Simulation summary

* wurtzite AlN (space group P63mc), Li on Al's site next to S on N's site, charge 0, spin 1/2, about Cs symmetry, nucleus: Al with 4 N at 1.89 to 1.90 Å, 1.89 Å from the atom with the most spin: r2SCAN on HSE06 geometries (remark: the isotropic part lacks core polarization) ²⁷Al isotropic hyperfine coupling constant -24.9 MHz, ²⁷Al dipolar hyperfine coupling b (A∥ = a_iso + 2b) 0.47 MHz
* θ-Al2O3 (space group C2/m), hafnium–nitrogen defect pair (Hf_Al–N_O), charge -1, spin 1/2, on the Al site with 6 O at a mean 1.93 Å and the O site with 4 Al at a mean 1.93 Å, about Cs symmetry, nucleus: Al with 6 O at 1.83 to 2.02 Å, 4.44 Å from the atom with the most spin: PBEsol on HSE06 geometries (remark: the isotropic part lacks core polarization) ²⁷Al isotropic hyperfine coupling constant 53.3 MHz, ²⁷Al dipolar hyperfine coupling b (A∥ = a_iso + 2b) 1.60 MHz